Calculated properties

AM05 gives cubic tungstic oxide (WO$_{3}$) [No. 221] (remark: doubtful: it includes the strain energy of another functional's geometry) a ΔE relative to P21/c of 21.25 meV atom⁻¹.
r2SCAN gives orthorhombic hafnium dioxide (HfO$_{2}$) [No. 29] (remark: doubtful: it includes the strain energy of another functional's geometry) a ΔE relative to P21/c of 20.69 meV atom⁻¹.
r2SCAN gives anatase titania [No. 141] a ΔE relative to P21/c of -40.72 meV atom⁻¹.
r2SCAN predicts that Bi2O3 [P-421c] has a ΔE relative to P21/c of 10.82 meV atom⁻¹.